- Hf4Ni7Ge6 (hafnium nickel germanide) (Im-3m, cubic), +3% biaxial strain in the (001) plane: LDA calculated band gap Eg 0.00 eV